DFT results

| Compound | Space group | Case | Functional | Remark | E<sub>f</sub>(q = +1, E<sub>F</sub> = E<sub>VBM</sub>) [eV] | E<sub>f</sub>(q = 0, E<sub>F</sub> = E<sub>VBM</sub>) [eV] |
|---|---|---|---|---|---|---|
| black P | Cmce, no. 64 | point defect Cu<sub>i</sub>, under the most favorable growth conditions for the defect | r²SCAN+rVV10 with HSE06 band edges | further charges may be stable | 1.09 | 1.47 |